First-principles data

Rb2LiRhF6 (P-3m1) | PET-MAD-S 1.6 (machine-learned potential) | cell volume per atom: 15.3 A^3/atom
CCrNTa (R3m) | AM05 | cell volume per atom: 9.8 A^3/atom